Simulation summary

HSE06 hybrid DFT gives a N-for-O substitution paired with an Al monovacancy (N(O)–V(Al)) in theta-Al2O3 (charge -2, spin 1, on the Al site with 4 O at a mean 1.77 Å and the O site with 3 Al at a mean 1.83 Å, about Cs symmetry, nucleus: O with 4 Al at 1.80 to 2.03 Å, 2.68 Å from the atom with the most spin, mean of 2 alike) an isotropic hyperfine interaction with the oxygen-17 nucleus of -4.18 MHz, a ¹⁷O anisotropic HFCC A_aniso (A∥ = A_iso + 2A_aniso) of -2.24 MHz, an eQV_zz/h at the ¹⁷O nucleus of -1.00 MHz, a quadrupole asymmetry parameter of 0.39, a spin density integrated over the atom's Voronoi cell of 0.023 electrons and a s-orbital spin population in the atom's PAW sphere of 0.001 electrons.

DD-PBE0 on HSE06 geometries gives a S-for-O substitution paired with a Cu interstitial defect (S(O)–Cu(i)) in baddeleyite-type HfO2 (charge 0, spin 1/2, on the O site with 3 Hf at a mean 2.08 Å, about C1 symmetry, nucleus: O with 1 Cu at 1.98 Å and 3 Hf at 2.10 to 2.18 Å, 1.98 Å from the atom with the most spin) (remark: this charge is never the stable one) an isotropic hyperfine interaction with the oxygen-17 nucleus of -26.3 MHz, a ¹⁷O anisotropic HFCC A_aniso (A∥ = A_iso + 2A_aniso) of -9.44 MHz, an eQV_zz/h at the ¹⁷O nucleus of -1.78 MHz and a spin density integrated over the atom's Voronoi cell of 0.059 electrons.